clean GaN(10-10) surface, ordered monolayer of the carboxylic acid C8H8O2 (R-COOH → RCOO* + H*, R = benzyl, H* on a surface anion), molecules packed at 3.04 per nm², 1 to a cell
functional: rev-vdW-DF2
remark: this kind of calculation missed its lab check
monolayer thickness d between the uppermost atoms of the uncoated substrate and of the molecules, neglecting H: 5.9 Å